DFT results

Crystal & Method & Result \\
\hline
Pd(100)|NiO|NiO|MgO at +1.4% strain & PBE+U & work function Φ 3.51 eV; E$_{ord}$ 82.3 meV; work per unit area to separate the interface into two free surfaces 0.836 J/m2 \\
Ag(100)|NiO|NiO at −1.2% strain & our DFT code (PBE) & work function Φ 4.17 eV; E$_{ord}$ 110 meV; film stress 1.33 N/m; work per unit area to separate the interface into two free surfaces 0.806 J/m2 \\
MgO/NiO/Pt(100) at −0.3% strain & our DFT code (r2SCAN) & work function Φ 3.15 eV; E$_{ord}$ 142 meV; work per unit area to separate the interface into two free surfaces 1.15 J/m2 \\
Ag(100)|MgO|MgO|NiO at +1.5% strain & VASP (PBE+U) & work function Φ 3.71 eV; E$_{ord}$ 42.3 meV; work per unit area to separate the interface into two free surfaces 0.410 J/m2 \\